* Cu3InTe4 (space group P-4m2, tetragonal): r²SCAN+rVV10 magnetization M 0.0 μ_B/atom